DFT results

Crystal	Case	Method	Remark	Result
amorphous In-Ga oxide (In:Ga = 3:1)	In atom (bonded to 6 O at 2.07 to 2.65 Å), defect-free, quenched sample 1	r2SCAN with semicore states	such values missed their lab check, which had only other elements; a learned potential made the glass	C_Q(¹¹⁵In) -240 MHz
amorphous In-Ga-Zn oxide (In:Ga:Zn = 4:1:1)	In atom (bonded to 6 O; to 5 O without the defect; 2.72 Å from the defect) at interstitial H (charge +1; as a hydroxyl; nearest metals In at 2.7 Å, In at 2.7 Å, In at 2.8 Å, In at 3.0 Å and In at 3.1 Å)	LAK on r2SCAN geometries	such values missed their lab check, which had only other elements; a learned potential made the glass; the structure isn't a minimum in HSE06; includes a lasting rearrangement of the glass; the sign means little, as η is near 1	C_Q(¹¹⁵In) -100 MHz
non-crystalline In–Ga–Zn oxide with [In]:[Ga]:[Zn] = 2:2:1	In atom (bonded to 6 O at 2.12 to 2.34 Å), pristine, quenched model 6	HSE06 on r2SCAN geometries	such values missed their lab check, which had only other elements; a learned potential made the glass	C_Q(¹¹⁵In) -144 MHz
non-crystalline In–Ga–Zn oxide with [In]:[Ga]:[Zn] = 1:1:4	In atom (bonded to 6 O; 3.33 Å from the defect) at an O vacancy holding one H (charge -1; as H on metal; the missing O was bonded to 1 In, 1 Ga and 1 Zn; nearest metals Ga at 2.0 Å, In at 2.1 Å, Zn at 2.4 Å, In at 3.2 Å and Zn at 3.5 Å)	HSE06 on r2SCAN geometries	such values missed their lab check, which had only other elements; a learned potential made the glass; it may ionize in a larger cell; metals trap two of the electrons, and in HSE06 such forms are almost never as stable as charge +1	C_Q(¹¹⁵In) -251 MHz
amorphous In-Ga-Zn oxide (In:Ga:Zn = 2:1:1)	In atom (bonded to 6 O; to 5 O without the defect; 3.68 Å from the defect) at interstitial H (charge -1; as H on metal; nearest metals Ga at 1.6 Å, Zn at 2.4 Å, In at 2.7 Å, In at 3.3 Å and In at 3.3 Å)	HSE06 on r2SCAN geometries	such values missed their lab check, which had only other elements; a learned potential made the glass; usually not the lowest form at this charge	C_Q(¹¹⁵In) -263 MHz
amorphous In-Ga-Zn oxide (In:Ga:Zn = 1:3:6)	In atom (bonded to 5 O; 2.68 Å from the defect) at interstitial H (charge +1; as a hydroxyl; nearest metals Zn at 2.5 Å, Zn at 2.5 Å, In at 2.7 Å, Ga at 2.9 Å and Zn at 3.0 Å)	DFT (r2SCAN)	such values missed their lab check, which had only other elements; a learned potential made the glass; the structure isn't a minimum in HSE06	C_Q(¹¹⁵In) 165 MHz; EFG tensor asymmetry 0.03
amorphous indium zinc oxide with an atomic In:Zn ratio of 5:1	In atom (bonded to 5 O; to 4 O without the defect; 3.42 Å from the defect) at an O vacancy (charge +2; the missing O was bonded to 4 In; nearest metals In at 2.1 Å, In at 2.2 Å, In at 2.3 Å, In at 2.3 Å and In at 3.4 Å)	DFT (r2SCAN)	such values missed their lab check, which had only other elements; a learned potential made the glass; includes a lasting rearrangement of the glass; the sign means little, as η is near 1	C_Q(¹¹⁵In) 281 MHz; EFG tensor asymmetry 1
amorphous InGaZnO4 (a-InGaZnO4)	In atom (bonded to 5 O at 2.08 to 2.28 Å), pristine, quenched model 5	LAK on r2SCAN geometries	such values missed their lab check, which had only other elements; a learned potential made the glass	C_Q(¹¹⁵In) 113 MHz